Calculated properties

Q: What does r2SCAN+rVV10 give for a Cl atom (bonded to Ti of the surface; one of 2 alike) of reacted MoCl5 (split into Cl3Mo (on Si and Ti) and 2 × Cl (on Ti)) on clean (001)-oriented C54 TiSi₂ surface (surface coverage 0.64 nm⁻²) (remark: the thin slab distorts; the surface is metastable, as it has a lower form; may be in another magnetic state; other products may be lower)?
A: The r(Cl_ads–Ti_surf) is 2.25 Å and the Δz above the uppermost heavy atom of the adsorbate-free surface is 2.4 Å.